First-principles data

Formula  Space group  Method  Lowest zone-centre optic mode frequency (negative when imaginary) [cm-1]
Au₂Ag₃Pd₃  P4mm  PET-MAD-S 1.6 (machine-learned potential)  71.13